We ran ωB97M-V/SMD//B3LYP-D4 on the intermediate in the aqueous cleavage of the Si-Br bond of Si(SiH3)3-Br (a cluster model of silicon after a halogen's etch) by HF (4 further explicit waters, etchant at 1 mol/L, associative path; at this point: adduct) and found that its Si–Br(leaving group) Wiberg bond index is 0.27, its IAO charge on the central Si atom is 0.42 e, its intrinsic atomic orbital (IAO) charge of the departing bromine is -0.68 e and its new-bond Si–F Wiberg index is 0.44.